DFT results

Q: What does DFT-LDA give for intermetallic IrCo4Ni3 (space group No. 156)?
A: The magnetization M is 1.03 μB/atom.

Task: estimate the AM05 result for zirconium tin nitride (ZrSn5N8) (space group No. 166).
Answer: calculated Eg 0.77 eV

Q: What does HSE give for CaInSeS (space group No. 160)?
A: The mean density of states in a window of roughly ±0.2 eV centred on EF is 0.568 states/eV per atom and the average Fermi velocity is 3.285 10⁵ m/s.

Task: estimate the PET-OMat-S (machine-learned potential) result for SnHg5S6 (space group P2/m).
Answer: lowest q = 0 optical phonon frequency ν_opt (minus sign if imaginary) -163.9 cm^-1